the Bethe-Salpeter equation (on r²SCAN's bands) run on alpha-CdCrO4 finished: BSE-calculated electron–hole binding energy of the lowest-lying spin-singlet exciton = 1.249 eV, energy of the first bright exciton relative to the lowest singlet exciton = 316 meV, energy spacing from the lowest singlet exciton (S_1) to the first nondark one = 0.000 meV, total oscillator strength of the lowest bright exciton = 0.39 per nm³, f_osc (first bright exciton, optimal polarization) = 1.2 per nm³, singlet–triplet energy gap ΔE_ST = 459.3 meV
the Bethe-Salpeter equation (on r²SCAN's bands) run on NaMgBeF5 (C2/c, No. 15), gap: G0W0 finished: BSE-calculated electron–hole binding energy of the lowest-lying spin-singlet exciton = 1.855 eV, energy of the first bright exciton relative to the lowest singlet exciton = 121 meV, energy spacing from the lowest singlet exciton (S_1) to the first nondark one = 121 meV, total oscillator strength of the lowest bright exciton = 1.67 per nm³, f_osc (first bright exciton, optimal polarization) = 5.0 per nm³, singlet–triplet energy gap ΔE_ST = 156.9 meV
the Bethe-Salpeter equation (on r²SCAN's bands) run on BaSbO2Cl (Cmcm, No. 63) finished: BSE-calculated electron–hole binding energy of the lowest-lying spin-singlet exciton = 0.836 eV, energy of the first bright exciton relative to the lowest singlet exciton = 748 meV, energy spacing from the lowest singlet exciton (S_1) to the first nondark one = 400 meV, total oscillator strength of the lowest bright exciton = 0.24 per nm³, f_osc (first bright exciton, optimal polarization) = 0.7 per nm³, singlet–triplet energy gap ΔE_ST = 385.7 meV
the Bethe-Salpeter equation (on r²SCAN's bands) run on α-AlAsO4, gap: G0W0 finished: BSE-calculated electron–hole binding energy of the lowest-lying spin-singlet exciton = 1.371 eV, energy of the first bright exciton relative to the lowest singlet exciton = 475 meV, energy spacing from the lowest singlet exciton (S_1) to the first nondark one = 27 meV, total oscillator strength of the lowest bright exciton = 0.50 per nm³, f_osc (first bright exciton, optimal polarization) = 1.5 per nm³, singlet–triplet energy gap ΔE_ST = 436.3 meV
the Bethe-Salpeter equation (on r²SCAN's bands) run on CsCuO (Cmcm, No. 63) finished: BSE-calculated electron–hole binding energy of the lowest-lying spin-singlet exciton = 0.506 eV, energy of the first bright exciton relative to the lowest singlet exciton = 0.000 meV, energy spacing from the lowest singlet exciton (S_1) to the first nondark one = 0.000 meV, total oscillator strength of the lowest bright exciton = 1.42 per nm³, f_osc (first bright exciton, optimal polarization) = 4.3 per nm³, singlet–triplet energy gap ΔE_ST = 45.0 meV
the Bethe-Salpeter equation (on r²SCAN's bands) run on Li6Zn2O5 (C2/m, No. 12) finished: BSE-calculated electron–hole binding energy of the lowest-lying spin-singlet exciton = 0.686 eV, energy of the first bright exciton relative to the lowest singlet exciton = 0.000 meV, total oscillator strength of the lowest bright exciton = 1.12 per nm³, f_osc (first bright exciton, optimal polarization) = 3.4 per nm³, singlet–triplet energy gap ΔE_ST = 123.6 meV
the Bethe-Salpeter equation (on r²SCAN's bands) run on Rb3GeS3 (C2/m, No. 12) finished: BSE-calculated electron–hole binding energy of the lowest-lying spin-singlet exciton = 0.787 eV, energy of the first bright exciton relative to the lowest singlet exciton = 0.000 meV, energy spacing from the lowest singlet exciton (S_1) to the first nondark one = 0.000 meV, total oscillator strength of the lowest bright exciton = 1.32 per nm³, f_osc (first bright exciton, optimal polarization) = 4.0 per nm³, singlet–triplet energy gap ΔE_ST = 532.7 meV
the Bethe-Salpeter equation (on r²SCAN's bands) run on Na3AlP2 (Ibam, No. 72) finished: BSE-calculated electron–hole binding energy of the lowest-lying spin-singlet exciton = 0.215 eV, energy of the first bright exciton relative to the lowest singlet exciton = 45 meV, energy spacing from the lowest singlet exciton (S_1) to the first nondark one = 45 meV